DFT-r2SCAN gives TaBr2F (space group #12) a spectral width of the transparent region above the lowest plasmon frequency of 3.75 eV, a hyperbolic bandwidth of 1.03 eV, a C* of 22, a CIELAB lightness of 54, a red–green coordinate a* of 3 and a b* of 22.
DFT-r2SCAN predicts that Sr2N (strontium subnitride) (space group #166) has a spectral width of the transparent region above the lowest plasmon frequency of 0.29 eV, a hyperbolic bandwidth of 0.84 eV, a C* of 9, a CIELAB lightness of 53, a red–green coordinate a* of 2 and a b* of -9.
DFT-r2SCAN gives MoI4F2 (space group #139) a spectral width of the transparent region above the lowest plasmon frequency of 0.00 eV, a hyperbolic bandwidth of 0.47 eV, a C* of 22, a CIELAB lightness of 56, a red–green coordinate a* of -3 and a b* of 22.
DFT-r2SCAN predicts that Cu3Te2 (space group #99) has a spectral width of the transparent region above the lowest plasmon frequency of 0.00 eV, a hyperbolic bandwidth of 0.00 eV, a C* of 14, a CIELAB lightness of 65, a red–green coordinate a* of -12 and a b* of -8.
DFT-r2SCAN predicts that Ba2PdO4 (space group #139) has a spectral width of the transparent region above the lowest plasmon frequency of 0.00 eV, a hyperbolic bandwidth of 0.84 eV, a C* of 28, a CIELAB lightness of 58, a red–green coordinate a* of 14 and a b* of 24.
DFT-r2SCAN gives MgPdAs (space group #216) a spectral width of the transparent region above the lowest plasmon frequency of 0.00 eV, a hyperbolic bandwidth of 0.00 eV, a C* of 44, a CIELAB lightness of 55, a red–green coordinate a* of 44 and a b* of 4.
DFT-r2SCAN gives SrIn (space group Pm-3m) a spectral width of the transparent region above the lowest plasmon frequency of 10.37 eV, a hyperbolic bandwidth of 0.00 eV, a C* of 9, a CIELAB lightness of 79, a red–green coordinate a* of 6 and a b* of -7.
DFT-r2SCAN predicts that Ba2Hg2As (space group R-3m) has a spectral width of the transparent region above the lowest plasmon frequency of 0.00 eV, a hyperbolic bandwidth of 0.31 eV, a C* of 6, a CIELAB lightness of 74, a red–green coordinate a* of -3 and a b* of -5.
r²SCAN+rVV10 predicts that RbScBr3 (space group #194) has a spectral width of the transparent region above the lowest plasmon frequency of 3.44 eV, a hyperbolic bandwidth of 1.11 eV, a C* of 4, a CIELAB lightness of 31, a red–green coordinate a* of 1 and a b* of -4.
DFT-r2SCAN predicts that PdBr2F (space group #71) has a spectral width of the transparent region above the lowest plasmon frequency of 3.59 eV, a hyperbolic bandwidth of 0.88 eV, a C* of 4, a CIELAB lightness of 74, a red–green coordinate a* of -4 and a b* of 2.
DFT-r2SCAN predicts that 3R-tantalum disulfide has a spectral width of the transparent region above the lowest plasmon frequency of 0.79 eV, a hyperbolic bandwidth of 0.75 eV, a C* of 8, a CIELAB lightness of 55, a red–green coordinate a* of 3 and a b* of -8.
DFT-r2SCAN gives BaPbI (space group P4/nmm) a spectral width of the transparent region above the lowest plasmon frequency of 0.00 eV, a hyperbolic bandwidth of 1.83 eV, a C* of 28, a CIELAB lightness of 70, a red–green coordinate a* of 13 and a b* of 24.
r²SCAN+rVV10 predicts that KHfSeS (space group #11) has a spectral width of the transparent region above the lowest plasmon frequency of 0.00 eV, a hyperbolic bandwidth of 1.13 eV, a C* of 21, a CIELAB lightness of 47, a red–green coordinate a* of 3 and a b* of -21.
DFT-r2SCAN predicts that Sr2CuO3 (distrontium cuprate) (space group #71) has a spectral width of the transparent region above the lowest plasmon frequency of 0.82 eV, a hyperbolic bandwidth of 1.75 eV, a C* of 28, a CIELAB lightness of 46, a red–green coordinate a* of 26 and a b* of 9.
DFT-r2SCAN predicts that Pb2YPdO6 (space group Cmmm) has a spectral width of the transparent region above the lowest plasmon frequency of 0.19 eV, a hyperbolic bandwidth of 0.55 eV, a C* of 10, a CIELAB lightness of 54, a red–green coordinate a* of 6 and a b* of 9.
r²SCAN+rVV10 gives SrAgO2 (space group #123) a spectral width of the transparent region above the lowest plasmon frequency of 0.00 eV, a hyperbolic bandwidth of 1.75 eV, a C* of 36, a CIELAB lightness of 59, a red–green coordinate a* of 28 and a b* of 22.
DFT-r2SCAN predicts that K3AuHgC16 (space group #187) has a spectral width of the transparent region above the lowest plasmon frequency of 0.10 eV, a hyperbolic bandwidth of 0.71 eV, a C* of 19, a CIELAB lightness of 49, a red–green coordinate a* of -13 and a b* of -14.
DFT-r2SCAN gives ThCr2Si2-type BaPd2As2 a spectral width of the transparent region above the lowest plasmon frequency of 0.00 eV, a hyperbolic bandwidth of 0.00 eV, a C* of 10, a CIELAB lightness of 77, a red–green coordinate a* of -1 and a b* of 10.
r²SCAN+rVV10 predicts that KTaNbO5 (space group #38) has a spectral width of the transparent region above the lowest plasmon frequency of 1.90 eV, a hyperbolic bandwidth of 0.70 eV, a C* of 30, a CIELAB lightness of 43, a red–green coordinate a* of 27 and a b* of 13.
DFT-r2SCAN gives ThAl2C2 (space group #164) a spectral width of the transparent region above the lowest plasmon frequency of 0.00 eV, a hyperbolic bandwidth of 0.76 eV, a C* of 6, a CIELAB lightness of 69, a red–green coordinate a* of -6 and a b* of -3.
r²SCAN+rVV10 gives Ba2SbF2 (space group I4/mmm) a spectral width of the transparent region above the lowest plasmon frequency of 1.52 eV, a hyperbolic bandwidth of 1.77 eV, a C* of 52, a CIELAB lightness of 50, a red–green coordinate a* of 47 and a b* of 23.
DFT-r2SCAN gives LiSc2O3 (space group #65) a spectral width of the transparent region above the lowest plasmon frequency of 3.48 eV, a hyperbolic bandwidth of 0.00 eV, a C* of 56, a CIELAB lightness of 72, a red–green coordinate a* of -4 and a b* of 56.
DFT-r2SCAN predicts that CaAlSi (space group #194) has a spectral width of the transparent region above the lowest plasmon frequency of 0.00 eV, a hyperbolic bandwidth of 0.12 eV, a C* of 9, a CIELAB lightness of 68, a red–green coordinate a* of -5 and a b* of -8.
r²SCAN+rVV10 predicts that BaHf2Se4 (space group #10) has a spectral width of the transparent region above the lowest plasmon frequency of 0.11 eV, a hyperbolic bandwidth of 0.58 eV, a C* of 11, a CIELAB lightness of 52, a red–green coordinate a* of -5 and a b* of -10.
DFT-r2SCAN gives Ba2TiNbO6 (space group #225) a spectral width of the transparent region above the lowest plasmon frequency of 2.49 eV, a hyperbolic bandwidth of 0.00 eV, a C* of 16, a CIELAB lightness of 31, a red–green coordinate a* of -4 and a b* of -16.
r²SCAN+rVV10 predicts that AcCBr (space group C2/m) has a spectral width of the transparent region above the lowest plasmon frequency of 0.86 eV, a hyperbolic bandwidth of 1.80 eV, a C* of 21, a CIELAB lightness of 59, a red–green coordinate a* of -1 and a b* of 21.
r²SCAN+D3 gives BaN2 (barium pernitride) (space group #136) a spectral width of the transparent region above the lowest plasmon frequency of 0.63 eV, a hyperbolic bandwidth of 0.43 eV, a C* of 64, a CIELAB lightness of 68, a red–green coordinate a* of 19 and a b* of 62.
DFT-r2SCAN gives TlBa2TeO6 (space group R-3) a spectral width of the transparent region above the lowest plasmon frequency of 0.76 eV, a hyperbolic bandwidth of 0.00 eV, a C* of 11, a CIELAB lightness of 48, a red–green coordinate a* of -2 and a b* of 10.
DFT-r2SCAN predicts that Na5Pt3B (space group P-62m) has a spectral width of the transparent region above the lowest plasmon frequency of 0.00 eV, a hyperbolic bandwidth of 0.00 eV, a C* of 13, a CIELAB lightness of 78, a red–green coordinate a* of -1 and a b* of 13.
r²SCAN+rVV10 gives InSn5Ta2S4 (space group #187) a spectral width of the transparent region above the lowest plasmon frequency of 0.00 eV, a hyperbolic bandwidth of 0.46 eV, a C* of 6, a CIELAB lightness of 86, a red–green coordinate a* of 1 and a b* of 6.
DFT-r2SCAN predicts that K9Ca3Rh4Si4 (space group #129) has a spectral width of the transparent region above the lowest plasmon frequency of 0.00 eV, a hyperbolic bandwidth of 0.00 eV, a C* of 20, a CIELAB lightness of 74, a red–green coordinate a* of -3 and a b* of 20.
r²SCAN+rVV10 predicts that Hg4H2ClF2 (space group P-1) has a spectral width of the transparent region above the lowest plasmon frequency of 0.95 eV, a hyperbolic bandwidth of 3.92 eV, a C* of 2, a CIELAB lightness of 72, a red–green coordinate a* of 0.00 and a b* of -2.